DFT results

Crystal  Case  Functional  Mean interatomic distance from Zr to its bonded neighbors [angstrom]
w-AlN with 25% of the cation sites occupied by Mg and 25% by Zr (dopants in fully substituted c-axis columns)  Al24Mg12Zr12N48 periodic cell, no epitaxial constraint, relaxed lattice  r2SCAN+rVV10  2.094